Computed values

Q: What does rev-vdW-DF2//r2SCAN+rVV10 give for the reaction HCl(g) → HCl(surface, split or whole) on hydroxylated m-HfO2(-111) with singly coordinated and bridging OH at 2.3 and 2.3 per nm² respectively, after HCl adsorption of 0.8 per nm² (1.31 nm² cell) (remark: not checked against measurements)?
A: The integral reaction energy at this coverage, averaged from zero coverage is -1.71 eV.

Task: estimate the PW6B95-D3(BJ)//ωB97X-D3(BJ) result for the vapor-phase conversion of TaCl5 to Ta(CH3N(CH3)NH)Cl4 by protonolysis with (CH3)2NNH2 (byproduct HCl) (remark: the same calculation in ωB97M-V missed its lab check on activation energies).
Answer: H(TS) − H(separated reactants) at 298 K on the singlet (S = 0) surface -8.3 kJ/mol

Q: What does RPBE ΔSCF on r2SCAN+rVV10 geometries give for a surface Ru atom (bonded to H and 9 Ru; 1.2 Å below the adsorbate-free surface's top heavy atom) beside reacted HBr (split into Br (on Ru) and H (on Ru)) on Ru(0001), with a quarter layer of O in hcp hollows (2×2) (coverage 0.99 per nm²) (remark: other products may be lower)?
A: The BE(Ru 3d5/2) relative to the Fermi edge with single-line experimental calibration is 279.48 eV and the Ru 3d5/2 core-level shift with respect to the substrate line is -0.51 eV.

Q: What does transition-state theory with Eckart tunneling on r2SCAN-D4//ωB97X-D3(BJ) give for the gas-phase abstraction Ru(cymene)(chd) + H → Ru(cyclo[CH2CHCHCHCHCH])(cymene) + H2 (chd: 1,3-cyclohexadiene, cymene: p-cymene) (remark: not checked against measurements)?
A: The log10 of the high-pressure-limit rate constant (cm³ molecule⁻¹ s⁻¹) at 100 °C is -9.3, the log10 of the high-pressure-limit rate constant (cm³ molecule⁻¹ s⁻¹) at 200 °C is -9.6, the log10 of the high-pressure-limit rate constant (cm³ molecule⁻¹ s⁻¹) at 300 °C is -9.7 and the log10 of the high-pressure-limit rate constant (cm³ molecule⁻¹ s⁻¹) at 400 °C is -9.8.

Task: estimate the r2SCAN+rVV10//rev-vdW-DF2 result for the fragmentation of surface-bound CH3NH2 into surface-bound CH3 and NH2 on the Si-terminated (021) plane of C49-type TiSi2 (a shortest, b longest) (remark: the same calculation in rev-vdW-DF2 missed its lab check).
Answer: Ea from the adsorbed reactant 1.39 eV and energy of the activated complex relative to the reactant in the gas phase 0.27 eV

Q: What does rev-vdW-DF2 give for Ti-for-W substitution in a freestanding 2H-phase WSe2 monolayer (remark: such values missed their lab check)?
A: The ε(−/2−) − Ev is 1.40 eV, the Ec − ε(−/2−) is 0.20 eV and the vacuum-referenced (-1/-2) charge transition level is -3.91 eV.

Q: What does PBE0-D3(BJ)//ωB97X-D3(BJ) give for the gas-phase ion-pair formation e⁻ + WF4Cl2 → WF4Cl⁺ + Cl⁻ + e⁻ (remark: not checked against measurements)?
A: The minimum energy thermochemically required for the reaction at 0 K is 8.25 eV.

Q: What does BEEF-vdW on rescaled rev-vdW-DF2 geometries give for interstitial chlorine just below the aluminum-terminated (100) surface of RuAl (1.4 Cl atoms/nm², most stable site 2.15 to 4.3 Å deep) (remark: the same calculation in rev-vdW-DF2 missed its lab check on pure metals)?
A: The energy change on inserting one Cl atom into the solid from gaseous HCl with evolution of ½ H2 gas (negative if energy is released) is 5.77 eV and the ΔE relative to on-surface Cl is 7.76 eV.

Task: estimate the RPBE on r2SCAN geometries result for an Na atom dissolved interstitially in amorphous Ta50Si20N30 (relaxed from the largest voids, mean over sites) (remark: the same calculation in r2SCAN missed its lab check; a learned potential made the glass; some hops don't start from their lowest state; single hops understate the barrier to diffusion).
Answer: minimum single-hop barrier 1.79 eV and E_sol at the saddle point of the easiest hop, referenced to bulk Na 3.04 eV

Task: estimate the r2SCAN+rVV10 result for a Cl atom (bonded to Al of the surface) of reacted NbCl5 (split into Cl4Nb (on Al and O) and Cl (on Al)) on bare α-Al2O3(0001) (coverage 0.73 per nm²) (remark: other products may be lower).
Answer: Cl–Al(surf) bond length 2.14 angstrom and perpendicular height above the outermost heavy atom of the adsorbate-free substrate 2.6 angstrom

Q: What does RPBE-D3//r2SCAN+rVV10 give for CF2 adsorbed on bare rutile TiO2(110) (coverage 0.87 per nm², intact) (remark: not checked against measurements; depends on the slab's thickness)?
A: The adsorption energy (negative if bound) is -1.09 eV.

Q: What does transition-state theory on ωB97M-V//r2SCAN+rVV10 give for the reaction O-[C4H12NSi]* + Hf(NEtMe)4 → O-Hf(NEtMe)3* + [C4H12NSi]NEtMe (Hf(NEtMe)4 = tetrakis(ethylmethylamido)hafnium) at a full inhibitor layer of bis(dimethylamino)dimethylsilane (bound by SiMe2(NMe2)2 + H* → SiC4H12N* + C2H7N; 2.1 per nm²) on a-SiO2 with a surface OH coverage of 4.1 per nm² (1.45 nm² cell, gas at 10 Pa) (remark: not checked against measurements; an unconfirmed saddle; one patch of a glass that a learned potential made; the separated products may be too high; the slab has a lower form; with estimated vibrations)?
A: The log10(net TOF / s⁻¹) at 150 °C, without competing reactions is -24.4, the log10(net TOF / s⁻¹) at 250 °C, without competing reactions is -21.3 and the log10(net TOF / s⁻¹) at 350 °C, without competing reactions is -19.1.

Q: What does r2SCAN+rVV10 give for Ru on Mo(110)-supported pseudomorphic bilayer Ag (one adatom) (remark: the added element's arrangement is assumed)?
A: The adatom–Ag bond length (shortest) at the most stable site is 2.69 angstrom, the elevation above the unadsorbed surface's outermost atom at the energetically lowest site is 1.89 angstrom, the Bader charge at the preferred adsorption site is 0.11 e and the absolute Hirshfeld spin moment of the adatom at its most stable site is 2.58 μ_B.

Q: What does DFT-LDA give for wurtzite GaN doped with 4.17% Nd on the cation sites (stress-free, one quasi-random Ga46Nd2N48 cell, single domain) (remark: not checked against measurements)?
A: The piezoelectric coefficient e33 is 0.89 C/m2, the piezoelectric coefficient e31 is -0.48 C/m2, the piezoelectric coefficient e15 is -0.35 C/m2 and the clamped-film piezoelectric coefficient e31,f is -0.73 C/m2.

Q: What does rev-vdW-DF2 on r2SCAN+rVV10 geometries give for a single Al atom on free-standing graphene with a V4 pore formed by removing a C atom together with its three nearest neighbours, 6 rim atoms each capped by one H (remark: not checked against measurements)?
A: The penetration barrier through the sheet from the landing site is 1.34 eV.

Task: estimate the r2SCAN+rVV10 with PBEsol's Born charges and ε∞ result for perovskite SrTiO3 ((110) film clamped to the lattice of CaRuO3, space group Imm2, pseudocubic axes a ≤ b, single domain at 0 K and fixed strain) (remark: this method missed its lab check; functionals disagree on whether it's polar; seems to include a switch that may be irreversible; the cell is polar, so this may be a frozen ferroelectric's response; r2SCAN+rVV10 missed a lab check of how strain shifts anatase's soft mode; omits the quantum motion that keeps real SrTiO3 non-polar).
Answer: field-induced polarization perpendicular to the film at 1 MV/cm, for the softer field polarity 27.14 μC/cm² and dielectric energy storage density under 1 MV/cm perpendicular to the film for the softer field sign 5.81 J/cm³

Task: estimate the RPBE//rev-vdW-DF2 result for splitting of Al(C2H5)2F* into Al(C2H5)F* and C2H5* on Al-terminated γ-TiAl(110) (remark: this method puts whole depositions too far uphill).
Answer: reaction energy with each species adsorbed separately -0.18 eV

Q: What does GGA-PBEsol give for t-ZrO2:Gd (P42/nmc) with 6.25% Gd on the cation sublattice and 1.56% charge-compensating V_O on the O sublattice (clamped to the polar phase's (001) plane at -1% biaxial strain, in its own lowest orientation, one quasi-random Zr30Gd2O63 cell) (remark: not checked against measurements)?
A: The smallest of the three pseudocubic lattice parameters is 5.026 angstrom, the length of the middle pseudocubic axis is 5.107 angstrom and the maximum pseudocubic lattice parameter is 5.210 angstrom.

Task: estimate the ωB97X-D3(BJ) result for gaseous TeCl2 (name: tellurium dichloride).
Answer: distance from the tellurium centre to a ligand chlorine atom 2.308 angstrom and ∠Cl–Te–Cl 98 degrees

Q: What does scalar-relativistic r2SCAN give for an isolated neutral Ba–Tl atom pair (lowest electronic state found, spin-unrestricted)?
A: The mean-square total spin ⟨S²⟩ at a distance of 2.6 Å is 3.76 and the mean-square total spin ⟨S²⟩ at a distance of 2.8 Å is 3.76.

Q: What does ωB97M-V/C-PCM//B3LYP-D4 give for peracetic acid-mediated oxidation of the Si–H bond of SiH2(GeH3)-H (a molecular model of SiGe) in water (3 further explicit waters, etchant at 1 mol/L, an alternative to the lowest path found, one-step oxidation) (remark: this method missed its lab check; probably too high, as this functional overestimates saddles with a long O-O bond)?
A: The ΔG‡ at 25 °C (maximum rise in G from the reactants or any prior minimum) is 163.2 kJ/mol.

Q: What does ωB97X-D3(BJ) give for the gas-phase protolysis TaF5 + CH3OH → Ta(CH3O)F4 + HF?
A: The length of the reacting Ta–F bond in the first reactant is 1.85 angstrom, the Mayer bond order of the reacting Ta-F bond in the first reactant is 1.07, the Hirshfeld charge of Ta in the first reactant is 1.04 e, the H–O bond length (reacting bond, second reactant) is 0.96 angstrom and the BO_Mayer(H–O) of the reacting bond in reactant 2 is 0.98.

Q: What does r²SCAN give for the twin lamella three spacings thick on (111) in BN (space group F-43m) (both faces together, repeated every 50 Å) (remark: not checked against measurements; a shift away from the gap comes only from the repetition)?
A: The calculated band gap reduction is -0.015 eV, the VBM shift relative to the perfect crystal is 0.027 eV and the conduction band minimum relative to that of the pristine bulk is 0.042 eV.

Task: estimate the transition-state theory on r2SCAN+rVV10 result for the reaction Si-Si + HCl → Si-Cl + H-Si of one molecule with one Si-Si bond in amorphous SiC:H with a hydrogen content of 42 at.% (simulation cell Si40C44H60) (at one 2.28 Å bond picked for a low transition state, with the attacked Si bonded to 2 C and 2 Si, and the leaving Si to 3 C and 1 Si at angles of 103°, 112° and 117° to the bond) (remark: not checked against measurements; the glass is a bond-switching model; other bonds change too; no tunnelling or back reaction).
Answer: pre-exponential factor including the ZPE term at 25 °C (log10 of the value in s⁻¹) 13.5, decadic logarithm of the rate coefficient in s⁻¹ for a molecule in the site neighbouring the bond at 400 °C 5.8, lg r at 400 °C (reaction frequency r per bond in s⁻¹, gas uptake equilibrated at 1 bar) -3.1, pre-exponential factor including the ZPE term at 400 °C (log10 of the value in s⁻¹) 12.9, decadic logarithm of the rate coefficient in s⁻¹ for a molecule in the site neighbouring the bond at 900 °C 8.7 and lg r at 900 °C (reaction frequency r per bond in s⁻¹, gas uptake equilibrated at 1 bar) 0.7